Calculations on BeCaSi2O6 (space group C2/c) with r2SCAN yield a field gradient Vzz (Ca) of -5.09 ×10²¹ V/m², a field gradient's asymmetry (Ca) of 0.92, a quadrupole coupling size (Ca) of 5.02 MHz, a highest NQR line (Ca) of 0.976 MHz, a field gradient Vzz (Be) of -0.26 ×10²¹ V/m² and a field gradient's asymmetry (Be) of 0.13. Calculations on Al2InMgSr (space group Imm2) with r2SCAN yield an absorption of a small sphere in water (400 to 700 nm) of 11 μm²/μm³ and an absorption of a small sphere in water (700 to 1350 nm) of 5.1 μm²/μm³. With r2SCAN, we obtain for Ti4MgS8 (space group R-3m) an electrons per atom (filled shells, Ti 3d) of 2.6, a band centre from the Fermi level (filled shells, Ti 3d) of -3.53 eV, an electrons per atom (filled shells, S 3p) of 4.7 and a band centre from the Fermi level (filled shells, S 3p) of -3.78 eV. Calculations on FeBaF6 (space group R-3m) with r2SCAN+U yield a mean Bader charge (Ba) of 1.79 e, a mean Bader charge (Fe) of 2.22 e and a mean Bader charge (F) of -0.67 e. Calculations on Ba2Ag3Sn6 (space group P-62m) with r2SCAN yield a permittivity at 633 nm (ε1) of -5.8 and a permittivity at 633 nm (ε2) of 25. With r2SCAN, we obtain for strontium yttrium niobate (space group P2_1/c) a mean Bader basin volume (Sr) of 16.5 Å³, a mean Bader basin volume (Y) of 12.0 Å³, a mean Bader basin volume (Nb) of 8.8 Å³ and a mean Bader basin volume (O) of 14.5 Å³. With r2SCAN+U, we obtain for MnBe2F6 (space group C2/c) a formation energy of -3.31 eV/atom. With r2SCAN, we obtain for Zn4Au2Rh (space group I4/mmm) an elastic constant (C11) of 181 GPa, an elastic constant (C12) of 67.6 GPa, an elastic constant (C13) of 110 GPa, an elastic constant (C33) of 141 GPa, an elastic constant (C44) of 36.6 GPa and an elastic constant (C66) of 4.5 GPa. Calculations on SnPd4Ca2Ge3 (space group P-4m2) with r2SCAN yield a plasma frequency of 5.03 eV, a rms Fermi velocity of 6.72 ×10⁵ m/s, a resistivity times mean free path of 13.3 ×10⁻¹⁶ Ω m², a lowest plasma frequency of 2.73 eV, a highest plasma frequency of 5.85 eV and a resistivity times mean free path along best axis of 9.77 ×10⁻¹⁶ Ω m². With r2SCAN+rVV10, we obtain for Bi3SmS6 (space group P2_1/m) a volume of 25.4 Å³/atom. With r2SCAN, we obtain for Mg3Ga4 (space group Immm) a width of hyperbolic range of 0.00 eV and a mean interband ε2 from 800 to 2500 nm of 67. Calculations on NaTi2(AsO4)3 (space group R-3c) with r2SCAN yield a formation energy of -2.10 eV/atom.